Computed values

HfO8Ti2Zr (P422)
functional: HSE06
remark: doubtful: it includes the strain energy of another functional's geometry
energy relative to the composition-weighted average of Hf3ZrO8 and Ti3ZrO8 in their P-42m forms: -50.34 meV per atom